| compound | symmetry | system | method | remark | result | experimental value |
|---|---|---|---|---|---|---|
| MgPt3O6 | Cmmm | - | r²SCAN | - | shear modulus (VRH average) 76.46 GPa; VRH-averaged elastic modulus E 204.7 GPa; Hill-averaged Poisson ratio 0.339; longitudinal acoustic velocity (polycrystalline average) 5.485 km/s; polycrystalline transverse sound velocity 2.711 km/s | - |
| LaYRu2Co2B4 | C222 | +1.5% uniaxial strain along [100] | rev-vdW-DF2 | - | electronic DOS in a window of about ±0.2 eV centered on the Fermi energy 0.272 states/eV per atom; total energy per atom referenced to zero strain 2.763 meV atom⁻¹; uniaxial stress (tension positive) 4.336 GPa | - |
| monoclinic CdZn3Hg2S5Se | #8 | - | GGA-PBEsol | without LO-TO splitting | ω_max(Γ) 317 cm⁻¹ | - |
| cubic MnCo3 | #221 | - | OFR2 | doubtful | E_f 0.07 eV/atom | - |
| monoclinic BaSr5SSe3Te2 | #8 | uniaxial [100] strain of -0.8% | HSE | - | calculated Eg 2.60 eV | - |
| rhombohedral VGaF6 | #148 | - | GGA-PBEsol | without LO-TO splitting | ω_max(Γ) 627 cm⁻¹ | - |
| CsCl-type CoFe | - | - | r²SCAN | without LO-TO splitting | ω_max(Γ) 279 cm⁻¹ | - |
| tetragonal Cu2MgGeTe4 | #82 | - | PET-MAD-S 1.6 (machine-learned potential) | - | bulk elastic modulus 48 GPa | - |
| hexagonal YCu2Al3 | #191 | - | HISS | - | calculated Eg 0.00 eV | - |
| orthorhombic NbMo2C | #63 | - | HSE | - | electronic DOS in a window of about ±0.2 eV centered on the Fermi energy 0.463 states/eV per atom | - |
| hexagonal Sc3Cu2Zn3 | #189 | - | HSE | - | calculated Eg 0.00 eV | - |
| monoclinic Al2B4AsP3Sb2 | #8 | - | PET-OMat-S (machine-learned potential) | - | longitudinal acoustic velocity (polycrystalline average) 6.765 km/s; polycrystalline transverse sound velocity 4.029 km/s; elastic-constant Debye temperature TD 512.5 K | - |
| stannite copper cadmium tin sulfide | - | 6 GPa | revPBE0 | - | calculated minimum vertical band gap 2.047 eV | Cu2CdSnS4 (stannite, I-42m) at ambient pressure: band gap = 1.29 eV (direct) |
| tetragonal titanium orthosilicate (TiSiO4) | #82 | - | rigid-ion Morse (force field) | - | longitudinal acoustic velocity (polycrystalline average) 8.934 km/s; polycrystalline transverse sound velocity 4.216 km/s; elastic-constant Debye temperature TD 520.2 K | - |
| cotunnite-type CaCl2 | Pnma | - | GGA-PBEsol | - | calculated Eg 4.99 eV | CaCl2 (Pnnm): band gap = 10.5 eV (single crystal, XPS and quantum yield) |
| tetragonal Ba3Mg2Zn | #123 | - | GGA-PBEsol | - | mean atomic volume 36.5 Å³/atom | - |